First-principles data

We ran MACE-MPA-0+D3(BJ) (machine-learned potential) on a freestanding sheet of SbSeO (C2) (N = 4 layers) (remark: doubtful) and found that its cleaving energy is 0.62 J/m². We ran DD-RSH-CAM on a neutral interstitial Li atom (Li_i) in SrNaAs (F-43m) (24-atom supercell) and found that its calculated widest gap in the density of states around EF is 1.560 eV and its calculated energy of the lowest unoccupied state relative to the highest occupied state is 0.000 eV. We ran r²SCAN on a (110) slab of CsClF (I4/mmm) (12.0 Å thick film) and found that its valence band maximum below the vacuum level is 6.36 eV. When a (10-10) slab of C14 Laves phase EuMg2 (5.4 Å thick film) is calculated with r²SCAN, the surface energy γ is 0.67 J/m².